Calculated properties

1. LaZnGe (P4/nmm): r2SCAN mean density of states in a window of roughly ±0.2 eV centred on EF 0.887 states/eV per atom, orientationally averaged unscreened plasma frequency 3.315 eV, Drude ħω_p (ab-plane component) 3.865 eV, ħω_p,c 1.757 eV, directionally averaged resistivity–mean free path product 16.60 10⁻¹⁶ Ω m², basal-plane ρλ 13.06 10⁻¹⁶ Ω m²
2. monoclinic Ta3NbAs4Se4 (Pm): r2SCAN lowest zone-center optical phonon frequency (negative if imaginary) 80.18 cm⁻¹